{"formula": "TiMoC₂", "sg": "P6₃/mmc", "xc": "DFT (r2SCAN)", "volume [Å³/atom]": 10.1}
{"formula": "Ti2VSb", "sg": "P42/mmc", "case": "no spin", "xc": "DFT (r2SCAN)", "volume [Å³/atom]": 16.6}
{"formula": "MoNBr", "sg": "C2/m", "xc": "DFT (r2SCAN)", "volume [Å³/atom]": 17.5}
{"formula": "Fe₄Co₅Ge₃", "sg": "Pmmm", "xc": "DFT (r2SCAN)", "volume [Å³/atom]": 11.6}